## La2Si2O7 in non-crystalline form, reaction La-O + H2O → La-OH + H-O of one molecule with one La-O bond, at one 2.43 Å bond picked as typical, with the attacked La bonded to 8 O, and the leaving O to 1 Si and 2 La at angles of 108° and 157° to the bond, with the molecule beside it, before it reacts
r²SCAN+rVV10 results
remark: a learned potential made the glass; other bonds change too
Bader atomic charge Q of the attacked lanthanum centre: 2.28 e
Bader charge on the leaving O atom: -1.55 e
q_Bader(O of the molecule): -1.34 e
net atomic charge of the transferred H from Bader analysis: 0.64 e

## LaAlO3 in non-crystalline form, reaction La-O + NH3 → La-NH2 + H-O of one molecule with one La-O bond, at one 2.45 Å bond picked as typical, with the attacked La bonded to 6 O, and the leaving O to 1 Al and 3 La at angles of 99°, 112° and 121° to the bond, in the product
r²SCAN+rVV10 results
remark: a learned potential made the glass; other bonds change too; the attacked bond doesn't fully break
Bader atomic charge Q of the attacked lanthanum centre: 2.16 e
Bader charge on the leaving O atom: -1.45 e
q_Bader(N of the molecule): -1.48 e
net atomic charge of the transferred H from Bader analysis: 0.61 e